Computed values

With RPBE on rescaled r²SCAN geometries, we obtain for S trapped at a vacancy of Al in TiAlN2 (I41/amd) (S next to 2 N, one Ti atom moved from its own site to a site of Al) (remark: not checked against measurements; the small cell strains the interstitial, raising its energy; the lone vacancy reconstructs, with one Ti atom moved from its own site to a site of Al) a binding energy of interstitial S to the vacancy (positive if they attract, without zero-point energy) of 0.99 eV and a binding energy of interstitial S to the vacancy (positive if they attract, with zero-point energy from r2SCAN) of 1.00 eV.